First-principles data

| formula | space group | system | functional | remark | result |
|---|---|---|---|---|---|
| C | Fd-3m | N on C's site next to S on C's site, charge 0, spin 1/2, about Cs symmetry, nucleus: S with 3 C at 1.67 to 1.77 Å, part of the defect and with the most spin | HSE06 | this charge is never the stable one; the isotropic part lacks core polarization | sulfur-33 hyperfine interaction principal value closest to zero -14.2 MHz; sulfur-33 hyperfine interaction principal value of second-largest magnitude -19.9 MHz; ³³S principal hyperfine coupling constant of largest magnitude 49.9 MHz |
| elementary step CH$_{3}$CHCH$_{2}$* → CH$_{2}$CHCH$_{2}$* + H* on the Al/Cu-terminated θ-CuAl$_{2}$(101) surface | - | - | optB88-vdW//rev-vdW-DF2 | the same calculation in rev-vdW-DF2 missed its lab check | activation barrier relative to the adsorbed reactant 0.75 eV; apparent activation barrier, referenced to the gas-phase reactant 0.28 eV |
| short-circuited TiN(111)/wz-Al$_{0.67}$Sc$_{0.33}$N(0001)/TiN(111) heterostructure with each electrode terminated by its Ti plane | - | 8 cation planes thick, ordered alloy with zigzag chains of the rarer cation, rock-salt TiN strained to fit the film, single domain, with Si in place of all the outermost cations at its top interface, polarized away from the top interface, planes counted from the interface that the polarization points away from | r2SCAN+rVV10 | not checked against measurements; the electrode is strained by up to 5.6%; an interface reacted | PDOS of cation plane 7 at the Fermi level 0.0050 per eV per cation; PDOS of cation plane 8 at the Fermi level 0.019 per eV per cation |
| the gas-phase abstraction SiH(CH3)3 + Cl → SiH(CH2)(CH3)2 + HCl | - | - | ωB97M-V//ωB97X-D3(BJ) | - | heat of reaction ΔH at 298 K -7.1 kJ mol⁻¹; reaction free energy ΔG at 100 °C and 1 bar -21.9 kJ mol⁻¹; reaction free energy ΔG at 200 °C and 1 bar -25.8 kJ mol⁻¹; reaction free energy ΔG at 300 °C and 1 bar -29.7 kJ mol⁻¹; reaction free energy ΔG at 400 °C and 1 bar -33.6 kJ mol⁻¹ |
| MgZn3Se4 | P-43m | Hf on Mg's site, an ordered alloy | DD-RSH-CAM | - | emission FWHM at 300 K for hole capture in charge state +1 0.32 eV |
| rutile titanium(IV) oxide | - | Cu on the Ti site (Cu$_{Ti}$), net magnetization 4 μB (q = +1), 3 μB (q = 0) | DD-r2SCAN | the same atoms are lower as another defect; depends on the cell's size; such values missed their lab check | ħω_eff, charge state q = +1, along the +1/0 configuration coordinate 29 meV; Franck–Condon shift d$_{FC}$ in charge state 0, from the geometry of charge state +1 1.18 eV; HR factor, q = 0, starting at the q = +1 geometry 32; ħω_eff, charge state q = 0, along the +1/0 configuration coordinate 32 meV; PL FWHM (0 K, electron capture, initial charge +1) 0.49 eV |
| gas-phase protolysis SiCl(CH3)3 + CH3C(O)OH → SiCl(CH3)2(OC(CH3)(O)) + CH4 | - | - | transition-state theory with Eckart tunneling on PBE0-D3(BJ)//ωB97X-D3(BJ) | the same calculation in ωB97M-V missed its lab check on rates | log10 of the high-pressure-limit rate constant (cm³ molecule⁻¹ s⁻¹) at 100 °C -34.6; log10 of the high-pressure-limit rate constant (cm³ molecule⁻¹ s⁻¹) at 200 °C -30.7; log10 of the high-pressure-limit rate constant (cm³ molecule⁻¹ s⁻¹) at 300 °C -28.0; log10 of the high-pressure-limit rate constant (cm³ molecule⁻¹ s⁻¹) at 400 °C -26.1 |
| amorphous InGaZnO4 of low density (4.75 g/cm³) | - | In atom (neighbours O at 2.09, 2.09, 2.25 and 2.34 Å; H at 1.74 Å; nearest metal Zn at 3.03 Å; 1.74 Å from the defect) at two interstitial H from a split H2 (charge 0; as one H on metal and a hydroxyl; the metals nearest to either H are In at 1.7 Å, Zn at 2.4 Å, Zn at 2.4 Å, In at 2.8 Å and Zn at 3.4 Å) | r2SCAN ΔSCF | not checked against measurements; a learned potential made the glass; the structure isn't a minimum in HSE06 | In 3d XPS binding energy shift vs. the mean over In atoms in the defect-free film -0.02 eV |
| monoclinic ZrO2 | P21/c | Ge on Zr's site next to interstitial F, charge 0, spin 1/2, about C1 symmetry, nucleus: O with 3 Zr at 2.04 to 2.11 Å, 4.58 Å from the atom with the most spin | DD-PBE0 on HSE06 geometries | a lower, rearranged state exists | isotropic ¹⁷O hyperfine constant A$_{iso}$ -4.51 MHz; anisotropic part b of the ¹⁷O hyperfine interaction (A∥ = a$_{iso}$ + 2b) -3.26 MHz; eQV_zz/h at the ¹⁷O nucleus -0.79 MHz; net unpaired spin inside the atomic Voronoi polyhedron 0.019 electrons |
| reaction H$_{2}$* → 2 H* on Si-terminated NiSi$_{2}$(111) precovered with 15.6 Si per nm² | - | periodic surface cell of 1.15 square nanometres | harmonic transition-state theory on RPBE//rev-vdW-DF2 | - | log10 of the forward rate constant in s⁻¹ at 200 °C -2.0; log10 of the forward rate constant in s⁻¹ at 300 °C -0.2; log10 of the forward rate constant in s⁻¹ at 400 °C 1.2; log10(k$_{rev}$/s⁻¹) at 300 °C, per site at unit coverages 2.8; log10 of the probability of reaction per surface impingement from the gas at 300 °C -11.6 |
| substrate-free HfO$_{2}$ film with a thickness of 8 cation layers, cut parallel to the (101) plane of the polar Pca21 crystal | - | spontaneous polarization along c, positive termination takes up 1 NH$_{2}$⁻ and negative termination 1 H⁺, both per 36 Å² | r2SCAN+rVV10 | not checked against measurements; the bare film is only metastable; sensitive to the arrangement of H | shift in bulk-based ionization potential from the bare-slab value (averaged over both surfaces) -0.45 eV |
| (101) facet of SiO$_{2}$ in the α-cristobalite phase capped with 4.9 F per nm² | - | O atom (bonded to C and Al, and to Si of the surface) of intact adsorbed AlMe2(OiPr), coverage = 0.61/nm2 | r2SCAN+rVV10 | - | O-C bond distance 1.49 Å; O-Al bond distance 1.87 Å; d(O–Si_surf) 1.72 Å; height h above the top non-H atom of the adsorbate-free slab 0.4 Å |
| Mn_4 cluster on TiN(111) with O at 100% of the next-layer N sites | - | unreacted with the surface | r2SCAN+rVV10 | this method missed its lab check; an idealized termination | heaped or upright form energy, taken relative to the flat-lying form 0.54 eV |
| P42/nmc tetragonal HfO$_{2}$ containing 3.12% silicon and 3.12% cerium on the metal sites | - | fully relaxed, single Hf$_{30}$SiCeO$_{64}$ SQS | r2SCAN+rVV10 | not checked against measurements; the tetragonal cell is distorted, and is tetragonal only on average | one third of the trace of the optical dielectric tensor 4.75 |
| third transition state in the aqueous cleavage of the Si-O bond of Si(OSiH3)(OH)2-OH (a cluster model of SiO2) by two HF | - | 3 further explicit waters, etchant at 1 mol/L, its parts already together, associative path; at this point: Si-O breaks and H transfer | ωB97M-V/SMD//B3LYP-D4 | - | Wiberg bond index of the Si–O bond to the leaving group 0.21; net atomic charge of the silicon centre from intrinsic atomic orbitals 1.96 e; IAO charge on the leaving O -0.75 e |
| the gas-phase protolysis MoCp2Cl2 + HCOOH → Mo(HCOO)CpCl2 + CpH | - | - | ωB97X-D3(BJ) | - | molar reaction entropy Δ$_{r}$S at T = 298 K and p = 1 bar 25.5 J/(mol K); ZPE correction to ΔH$_{rxn}$ -8.3 kJ mol⁻¹ |
| clean AlN(10$\bar{1}$0) | - | Ru atom (bonded to 9 C, and to Al of the surface) of intact adsorbed Ru(EtCp)2, coverage = 0.59/nm2 | r2SCAN+rVV10 | partly dissociated, with a bond stretched by over 18% | distance from Ru to its nearest bonded C neighbour 2.15 Å; maximum Ru–C bond length 2.23 Å; d(Ru–Al_surf) 2.63 Å; height h above the top non-H atom of the adsorbate-free slab 2.9 Å |
| triniobium aluminide | Pm$\bar{3}$n | freestanding [111]-oriented nanowire, 0.63 nm in diameter,, 16 atoms/cell, cell formula Al$_{4}$Nb$_{12}$ | r²SCAN | partly reconstructed from the ideal cut; magnetic here, unlike the bulk, perhaps spuriously; functionals differ widely on its moments; its moments gain little, and may vanish with more k-points | electronic DOS per atom at the Fermi energy (smearing applied, Fermi energy in the bandgap) 0.281 states/(eV atom) |
| ZrO$_{2}$:Sn (Pca2₁, Sn on 6.25% of cation sites) | - | epitaxially strained to the (001) plane of the polar phase at -2% biaxial strain, in its own lowest-energy orientation, single Zr$_{30}$Sn$_{2}$O$_{64}$ SQS | PBEsol | not checked against measurements | energy above the polar Pca2_1 film -20.5 meV per formula unit |
| amorphous In-Ga-Zn oxide (In:Ga:Zn = 3:2:1) | - | O atom (bonded to 2 In and 2 Ga; 3.72 Å from the defect) at an O vacancy with two H 2.1 and 4.1 Å away (charge +2; as one H on metal and a hydroxyl; the missing O was bonded to 1 In and 2 Ga; the metals nearest to the vacant site are Ga at 2.4 Å, In at 2.5 Å, Ga at 2.6 Å, In at 3.2 Å and In at 3.3 Å) | r²SCAN | not checked against measurements; a learned potential made the glass; without the cell's charged background, about 0.2 eV higher per unit of positive charge; with the core hole its sign may differ | O 1s binding energy shift in the initial-state approximation, relative to the O mean in the pristine film 0.64 eV; initial-state chemical shift of the O 1s XPS binding energy from the same atom's defect-free value 0.18 eV |
| amorphous multicomponent oxide with In, Ga and Zn cations in a mole ratio of 5:1:6 | - | Zn atom (bonded to 5 O; to 6 O without the defect; 2.72 Å from the defect) at an O vacancy (charge 0; the missing O was bonded to 2 In and 2 Zn; nearest metals In at 1.6 Å, In at 1.9 Å, Zn at 2.3 Å, Zn at 2.7 Å and Zn at 2.9 Å) | r²SCAN | not checked against measurements; a learned potential made the glass; with the core hole its sign may differ | Zn 1s binding energy shift in the initial-state approximation, relative to the Zn mean in the pristine film 0.02 eV; initial-state chemical shift of the Zn 1s XPS binding energy from the same atom's defect-free value 0.27 eV |
| amorphous In-Ga-Zn oxide (In:Ga:Zn = 10:1:1) | - | O atom (neighbours In at 2.05 Å (which has 5 O), In at 2.15 Å (6 O), In at 2.22 Å (6 O); 2.71 Å from the defect) at interstitial H (charge -1; as H on metal; nearest metals In at 1.8 Å, Zn at 2.2 Å, In at 2.8 Å, In at 3.2 Å and In at 3.2 Å) | HSE06 on r2SCAN geometries | such values missed their lab check; a learned potential made the glass; usually not the lowest form at this charge; includes a lasting rearrangement of the glass | ¹⁷O QCC (C_Q) 5.44 MHz; asymmetry parameter η of the electric field gradient tensor 0.82 |
| a-In-Ga-O (cation ratio In:Ga = 1:5) | - | O atom (bonded to 1 In and 3 Ga at 1.87 to 2.28 Å), quenched structure 7, no defects | HSE06 on r2SCAN geometries | such values missed their lab check; a learned potential made the glass | ¹⁷O QCC (C_Q) -4.11 MHz |
| A-type lanthanum(III) oxide | - | Y–Hf complex (Y$_{La}$–Hf$_{La}$), charge 0, spin 1/2, about C1 symmetry, nucleus: O with 1 Y at 2.23 Å and 3 La at 2.34 to 2.59 Å, part of the defect, 4.9 Å from the atom with the most spin | PBEsol on HSE06 geometries | the sign means little, as η is near 1 | eQV_zz/h at the ¹⁷O nucleus 0.94 MHz |